Simulation summary

Calculations on a Cs5F4Cl(100) slab (C2/m) (12.5-Å-thick slab) with DFT-LDA yield an ionization potential of 4.6 eV.

With DFT-LDA, we obtain for an aluminum niobate(001) slab (P2/c) (4.9-Å-thick slab) an ionization potential of 7.1 eV.